Calculated properties

free-standing ZrO₂ slab (parent phase: monoclinic P21/c, orientation: (111), cation layers: 5), with 4 HF taken up on each face per 49 Å² cell by r2SCAN+rVV10 (remark: not checked against measurements) => surface stress σs parallel to the 7.33 Å side of the cell (+ tensile, − compressive) -1.24 N/m, surface stress perpendicular to the 7.33 Å cell edge (tensile positive) -0.26 N/m, absolute shear surface stress along the 7.33 Å lattice vector 0.08 N/m